First-principles data

free-standing (001) slab of polar orthorhombic (Pca21) ZrO2 with 6 cation layers, polar axis ∥ c, H2O adsorbed on both sides (4 per side per 27 Å² cell), the positive side losing 1 H⁺ per cell to the negative side / PBEsol on r2SCAN+rVV10 geometries (remark: not checked against measurements) / E_surf (mean of both faces, relative to the crystal and free H2O at 0 K): -1.11 J/m2 / E_form from bulk monoclinic P21/c and free molecular H2O at 0 K: -255.6 meV per cation / total energy of the corresponding bulk phase relative to the bulk m-phase (P21/c): 52.3 meV per cation
unsupported 8-cation-layer HfO2 (011) slab cleaved from the monoclinic P21/c phase, pristine surfaces, ε_biaxial = -1.5% / PBEsol on r2SCAN+rVV10 geometries (remark: not checked against measurements) / E_surf (mean of both faces, relative to the equally strained crystal): 1.67 J/m2 / relative energy (unstrained monoclinic P21/c bulk taken as zero): 488.5 meV per cation / bulk energy difference ΔE (equally strained parent crystal minus unstrained monoclinic P21/c): 18.3 meV per cation / magnitude of the vacuum-level step across the film: 0.00 eV
free-standing (101)-oriented anatase TiO2 film (I41/amd, 3 cation layers thick), bare surfaces / PBEsol on r2SCAN+rVV10 geometries (remark: not checked against measurements) / E_surf (mean of both faces): 0.56 J/m2 / magnitude of the vacuum-level step across the film: 0.00 eV
(001)-oriented freestanding β-Ga2O3 (C2/m) film 6 cation layers thick, indices based on a 12.2 × 3.0 × 5.8 Å unit cell, 2×1 supercell, coverage of 2 NH3 per 37 Å² on each side / one-shot HSE06 on r2SCAN+rVV10 orbitals and geometries (remark: not checked against measurements) / E_surf (mean of both faces, relative to the crystal and free NH3 at 0 K): 0.16 J/m2 / energy relative to the bulk β (C2/m) phase and free NH3 at 0 K: 30.9 meV per cation / adsorption energy per NH3 relative to the bare film (negative if favorable): -1.497 eV